Computed values

DD-PBE0 on HSE06 geometries gives the vacancy–hafnium complex (V_La–Hf_La) in A-La₂O₃ (charge +1, spin 1/2, about C1 symmetry, nucleus: La with 8 O at 2.29 to 2.95 Å, 2.79 Å from the atom with the most spin) (remark: a lower, rearranged state exists; the isotropic part lacks core polarization) an isotropic ¹³⁹La hyperfine coupling a of -10.1 MHz and an axial ¹³⁹La hyperfine coupling b (A∥ = a + 2b) of 2.92 MHz.